Q: What does hybrid DFT (HSE06) give for B2NP (P-4m2, no. 115)?
A: The theoretical band-gap energy is 1.44 eV.

Q: What does DFT-PBEsol give for La2FeAlO6 (I4/m) (remark: not the ground state; doubtful: two programs disagree under PBEsol)?
A: The net magnetic moment μ is 0.50 μ_B/atom.

Q: What does DFT-PBEsol give for CoPt8 (I4/mmm, no. 139) (+1.5% (001) biaxial strain)?
A: The electronic density of states near the Fermi level (within about 0.2 eV) is 1.376 states/eV per atom, the spin polarization P close to the Fermi level is -34.02 %, the maximum atom-resolved spin moment is 2.135 μ_B, the strain-induced change in total energy is 5.618 meV atom⁻¹ and the mean in-plane stress σ_∥ (positive = tensile) is 3.886 GPa.

Task: estimate the DFT (LDA) result for Bi2PbS4 (R-3m, no. 166).
Answer: elastic stiffness coefficient c13 32.18 GPa, elastic stiffness coefficient c33 59.90 GPa, elastic stiffness coefficient c44 37.67 GPa and Voigt-Reuss-Hill Poisson ratio ν_VRH 0.243